Nb3Te0.75Rh0.25 [Pm-3n], statistically disordered mixed crystal
functional: r²SCAN
alloy mixing energy E_mix: 24.7 meV/atom
interaction parameter of mixing Ω_mix: 0.528 eV per shared site
mass per unit volume: 9.22 g/cm^3
relative volume of mixing ΔV_mix/V_Vegard: 0.2 %

Sb1.25Rh0.75Se3 [P1], random alloy
functional: r2SCAN+rVV10
remark: The cell didn't keep the structure that is given, since its atoms moved up to 1.3 Å from their sites, so its values are those of a distorted form
alloy mixing energy E_mix: -18.8 meV/atom
interaction parameter of mixing Ω_mix: -0.200 eV per shared site
spin magnetisation per atom: 0.00 Bohr magnetons per atom
mass per unit volume: 6.40 g/cm^3
relative volume of mixing ΔV_mix/V_Vegard: -2.8 %

ZrZnV [Fd-3m], statistically disordered mixed crystal
functional: r²SCAN
alloy mixing energy E_mix: 15.8 meV/atom
interaction parameter of mixing Ω_mix: 0.095 eV per shared site
mass per unit volume: 6.78 g/cm^3
relative volume of mixing ΔV_mix/V_Vegard: 0.0 %

AgInxAl1−xO2 (x = 0.633) [R-3m], statistically disordered mixed crystal
functional: r²SCAN
alloy mixing energy E_mix: 37.4 meV/atom
interaction parameter of mixing Ω_mix: 0.645 eV per shared site
mass per unit volume: 6.96 g/cm^3
relative volume of mixing ΔV_mix/V_Vegard: -0.2 %

Ta2B0.25Co0.75 [I4/mcm], statistically disordered mixed crystal
functional: r²SCAN
alloy mixing energy E_mix: 41.0 meV/atom
interaction parameter of mixing Ω_mix: 0.656 eV per shared site
mass per unit volume: 15.18 g/cm^3
relative volume of mixing ΔV_mix/V_Vegard: 0.3 %

Ga0.867Ir0.133As [F-43m], random alloy
functional: r²SCAN
alloy mixing energy E_mix: 64.6 meV/atom
interaction parameter of mixing Ω_mix: 1.118 eV per shared site
spin magnetisation per atom: 0.00 Bohr magnetons per atom
mass per unit volume: 5.93 g/cm^3
relative volume of mixing ΔV_mix/V_Vegard: 0.5 %